Formula	Symmetry	Case	Theory	Remark	Result
In$_2$Te	P-3m1	(0001) slab, film thickness 11.0 Å	r²SCAN	-	density of states within about 0.2 eV of the Fermi level 0.387 states/eV per atom
Sb$_2$STe$_2$	-	2D form	GGA-PBEsol	doubtful	electron affinity 4.57 eV